DFT results

According to rVV10, C6H2B2F2Se4 (P-1) (remark: doubtful) has an electron effective mass of 0.96 m_e.

According to r2SCAN+D3(BJ)-ATM, LiH4PCO3 (P2_1/c, monoclinic) (uniaxial [010] strain of +2.4%) has an electron effective mass of 0.61 m_e.

According to AK13, Li2GeTe3 (P1, triclinic) has an electron effective mass of 0.94 m_e.

According to PBEsol, InTaP2O8 (C2/m, monoclinic) has an electron effective mass of 1.21 m_e.

According to PBEsol, germanium oxide (I4_1/amd, tetragonal) has an electron effective mass of 0.27 m_e.

According to GLLB-SC, Ba2PbS3 (P-3m1, trigonal) has an electron effective mass of 0.45 m_e.

At the PBEsol level, Zr3Si3N8 (R3, rhombohedral) shows an electron effective mass of 1.05 m_e.

At the r²SCAN level, Pb2CdSn3S6 (C2/m, monoclinic) (remark: doubtful) shows an electron effective mass of 0.18 m_e.

At the SCAN+rVV10 level, PbZn3Te4 (R3m, rhombohedral) shows an electron effective mass of 0.50 m_e.

At the r2SCAN+D3(BJ) level, 3R-molybdenum(IV) sulfide (remark: doubtful) shows an electron effective mass of 0.66 m_e. Experiment gives MoS2 (P63/mmc) an electron mass of 0.85 m_e (approximate, electron-doped surface layer, density of order 1e13 cm-2, ARPES).

At the GLLB-SC level, ordered Zn0.25Cd0.75Te0.25Se0.75 (R3m, rhombohedral) shows an electron effective mass of 0.09 m_e.

According to non-SCC DFTB+LJ (tight binding), C18H12F4 (P-1, triclinic) (uniaxial [010] strain of +1%) (remark: doubtful) has an electron effective mass of 5.72 m_e.

According to LDA, Ga2AlP3 (Cm, monoclinic) (remark: doubtful) has an electron effective mass of 0.32 m_e.

At the r²SCAN level, HgZn2S2Se (R3m, rhombohedral) shows an electron effective mass of 0.09 m_e.

According to LDA, YNaGe2S4 (P2/m) has an electron effective mass of 0.57 m_e.

At the HSE06 level, Cs2CoSeSF (Cm, monoclinic) (+2% [11-20] uniaxial strain, lateral dimensions fixed) (remark: doubtful) shows an electron effective mass of 0.77 m_e.

According to M11-L, C9H6AuClN3PS3 (P-1, triclinic) (under 6 GPa pressure) has an electron effective mass of 3.59 m_e.

At the r²SCAN level, Ca2TiO4 (P4_122, tetragonal) (uniaxial [001] strain of +0.5%) shows an electron effective mass of 1.44 m_e.

At the PBEsol level, ordered Mg0.4Zn0.6S0.2Se0.8 (R3m, rhombohedral) (biaxially strained by +3% in the (10-10) plane) shows an electron effective mass of 0.13 m_e.

At the SCAN level, LaBiCu2O4 (P-3m1, trigonal) (at the lattice parameters of LaYCu2O4) shows an electron effective mass of 0.78 m_e.

According to LDA, Ba2SrPbTe4 (P2/m, monoclinic) (remark: doubtful) has an electron effective mass of 0.24 m_e.

According to rSCAN, BeHg3S4 (P-43m) has an electron effective mass of 0.12 m_e.

According to HSE06, BeZn2Se2Te (P3m1, trigonal) (biaxially strained by +0.75% in the (10-10) plane) has an electron effective mass of 0.16 m_e.

At the SG4 level, Li2BeSnSe4 (I-4) shows an electron effective mass of 0.29 m_e.